Calculated properties

r2SCAN+rVV10 gives Ti3TaN4 (No. 221) a volume of 9.8 Å³/atom. DFT-r2SCAN predicts that LiCuSb2S4 (No. 6) has a formation energy of -0.47 eV/atom. r2SCAN+rVV10 predicts that Mg2CdF6(310) (No. 60) has a surface energy of 0.85 J/m2. DFT-r2SCAN gives Ga3AlN4 (No. 31) a density of 5.43 g/cm³, an energy above competing phases of 2 meV/atom and a cohesive energy of 4.78 eV/atom. DFT-r2SCAN predicts that the (001) surface of Sc2AsP (I41/amd) has a surface energy of 0.78 J/m2. r2SCAN0 predicts that Sr2ZrO4 (No. 61) has a calculated band gap of 6.42 eV. DFT-r2SCAN predicts that FeCo2Pd3 (No. 123) has a shear modulus of 77 GPa and a Young's modulus of 203 GPa. r2SCAN+rVV10 predicts that olivine-type Mg2SnS4 has a magnetic moment of 0.00 μB/atom.